First-principles data

## intermetallic Cu2ZrGa (Fm-3m, #225)
PBEsol with the coupling to phonons results
Sommerfeld coefficient γ: 4.28 mJ/(mol K²)

## Sb4Sn4Te3 (R-3m, #166), spin-paired calculation
r²SCAN+rVV10 results
volume: 30.0 Å³/atom

## Ge2Hf3Ir3Si (P-62m, #189)
DFT-PBEsol results
volume: 15.8 Å³/atom

## ThOsTe3 (Cmcm)
DFT-r2SCAN results
formation energy: -0.72 eV/atom

## Cl2FK (R3m, #160)
DFT-HSE06 results
static dielectric constant: 6.5

## intermetallic GaSn7 (P-43m, #215)
PBEsol, quasi-harmonic to first order results
mean linear thermal expansion at 300 K by PBEsol: 5.7 10⁻⁶/K
mean linear thermal expansion from 300 to 1000 K by PBEsol: 6.2 10⁻⁶/K
mean Grüneisen parameter at 300 K by PBEsol: 0.59
thermal pressure coefficient at 300 K by PBEsol: 0.72 MPa/K

## BiMgTe2I (C2/m)
DFT-r2SCAN results
density: 5.99 g/cm³
energy above competing phases: 38 meV/atom
cohesive energy: 2.64 eV/atom

## beta-Ga2Se3 (Cc, #9)
DFT-r2SCAN results
electronic permittivity: 6.94
lowest optical vibration at Γ: 56 cm⁻¹
highest vibration at Γ, with the longitudinal shift: 298 cm⁻¹
lab value: Ga2Se3 (phase not stated): electronic permittivity = 8.9